First-principles data

At the r2SCAN level, a lead atom occupying a silicon lattice site (site 1 of 3) in Ba₂MgZn₃Si₄ in #115 (25% Pb doping) shows an a of 4.571 angstrom, a cell length c of 11.01 angstrom, a ⟨dNN⟩ (dopant site, 4-fold coordination) of 2.781 angstrom and a ΔV_atom/V_atom of 7.626 %.
According to PBEsol, a neutral Si vacancy in Hf4NiSi in I422 (24-atom cell, from the pure elements) has a formation enthalpy of 3.59 eV.
At the PET-OMat-S (machine-learned potential) level, TiWCo₆Al₄ in #47 shows a formation enthalpy of -0.43 eV atom⁻¹.
According to r2SCAN, Ta₄Ru in #12 has a N(E) within ~0.4 eV of EF of 0.633 states/eV per atom.